Computed values

crystal & space group & system & theory & remark & computed band gap [eV] & measured \\
\hline
BaNiO3 (barium nickelate) & P63mc & +1.5% uniaxial strain along [11-20] & HSE06 & - & 3.2 & - \\
Hf$_2$PtSe$_3$STe$_2$ & No. 8 & +2% (001) biaxial strain & LDA & - & 0.2 & - \\
sodium metaborate (NaBO$_2$) & No. 36 & uniaxial [010] strain of -1.5% & r2SCAN & - & 4.7 & - \\
AlB$_7$N$_8$ & No. 156 & -1% (0001) biaxial strain & HSE06 & - & 4.4 & - \\
SrTiNiAs$_2$ & No. 119 & - & HSE06 & doubtful & 0.5 & - \\
trigonal BaSi2 & P-3m1 & +1.5% biaxial strain in the (10-10) plane & SOGGA & - & 0.0 & unstrained BaSi2 (Pnma): band gap = 1.3 eV \\
Zr$_2$TiTe$_6$ & No. 12 & - & HSE06 & - & 0.0 & - \\
TiNi$_4$Ga & No. 216 & in the unit cell of ZrNi$_4$Ga & LDA & - & 0.0 & - \\
boron monoselenide (BSe) & No. 166 & ε$_{biax}$ = +1.6% in the (0001) plane, all other strains zero & mBEEF & doubtful: a control may not isolate what it is meant to, or may not be quite as described & 2.2 & - \\
MgP$_3$ & No. 166 & in the unit cell of AlP$_3$ & HSEsol & - & 0.0 & - \\
Mg$_4$IrPtIn$_2$ & No. 187 & - & HSE06 & - & 0.0 & - \\
Mg2AuNi & P4/mmm & - & TPSS & - & 0.0 & - \\
ZnCd$_2$Te$_3$ & No. 36 & - & evGW0@r2SCAN & - & 2.0 & - \\
InGa$_3$P$_3$Sb & No. 156 & - & HSEsol+SOC & doubtful: so small a gap may close between the k-points & 0.1 & - \\
Mg$_7$S$_2$Se$_2$Te$_3$ & No. 12 & - & PBEsol & - & 0.4 & - \\
HfAuCu4 & F-43m & -1% biaxial strain in the (001) plane & HSE06 & - & 0.0 & - \\